Calculated properties

GaSe in bilayer form by r2SCAN+rVV10 → normal stiffness 40.5 GPa/nm, shear stiffness 11.8 GPa/nm, gap between the layers' outermost nuclei 3.30 Å
LiOH in bilayer form by r2SCAN+rVV10 (remark: this method failed a lab check: normal stiffness) → normal stiffness 62.7 GPa/nm
PtSe₂ in bilayer form by r2SCAN+rVV10 → normal stiffness 40.0 GPa/nm, shear stiffness 36.0 GPa/nm, gap between the layers' outermost nuclei 2.80 Å
NiPSe₃ in bilayer form by r2SCAN+rVV10 → normal stiffness 52.5 GPa/nm, shear stiffness 11.6 GPa/nm, gap between the layers' outermost nuclei 3.43 Å
bilayer NbS2Cl2 by r2SCAN+rVV10 → normal stiffness 46.8 GPa/nm, shear stiffness 11.8 GPa/nm, gap between the layers' outermost nuclei 2.19 Å
CdPSe₃ in bilayer form by r2SCAN+rVV10 → normal stiffness 43.0 GPa/nm, shear stiffness 14.9 GPa/nm, gap between the layers' outermost nuclei 3.22 Å
2L 1T′-MoTe₂ by r2SCAN+rVV10 → normal stiffness 44.1 GPa/nm, shear stiffness 15.3 GPa/nm, gap between the layers' outermost nuclei 3.04 Å
BiSe₂ in bilayer form by r2SCAN+rVV10 → normal stiffness 50.7 GPa/nm, shear stiffness 13.0 GPa/nm, gap between the layers' outermost nuclei 1.80 Å